Computed values

## orthorhombic LaRhZn2 (Cmcm, no. 63)
r²SCAN results
calculated electronic band gap: 0.00 eV

## SrFe3Ge2 (P63/mmc)
r²SCAN results
calculated electronic band gap: 0.00 eV

## orthorhombic TlCdCrF6 (Imma, no. 74)
HSE results
calculated electronic band gap: 5.10 eV

## monoclinic Ni2Ge3O8 (C2/m, no. 12)
HSE results
calculated electronic band gap: 4.19 eV